Simulation summary

initially bare Ru(10-10), after adsorbing 4.4 O per nm², removal of one surface atom as Ru(g), 0.92 nm² cell; r2SCAN+rVV10 (remark: not checked against measurements; an upper bound; r2SCAN+rVV10's magnetism here may be an artefact); E_removal (easiest site found, any ligands from the surface): 7.79 eV
gas-phase reaction PH2(OMe) → PH + MeOH; ωB97M(2)//PBE0-D3(BJ) (remark: not checked against measurements; the products need a change of spin); HTS − H_reactants at 298 K, single step: 267.4 kJ mol⁻¹
ferroelectric orthorhombic phase of HfO₂ with 25% Zr on cation sites, the dopants filling neighbouring cation layers perpendicular to [100] one after another, polarization flipped uniformly in a stress-free Hf₂₄Zr₈O₆₄ cell, Pbcm route with oxygen moving to the other side of the cation planes; r2SCAN+rVV10; mean anion travel with respect to the cation sublattice: 0.690 Å; effective charge of an anion over its travel: -2.04 e
cubic ceria, P_{O} defect; r2SCAN with HSE06 band edges (remark: a charge may not be stable; r2SCAN misplaces the host's 4f levels; an unsure finite-size correction; the host's gap may be too narrow; this method missed its lab check); transition level ε(7+/5+) measured from the VBM: 2.51 eV; transition level ε(7+/5+) measured down from the CBM: 1.12 eV; transition level ε(5+/3+) measured from the VBM: 2.81 eV; transition level ε(5+/3+) measured down from the CBM: 0.81 eV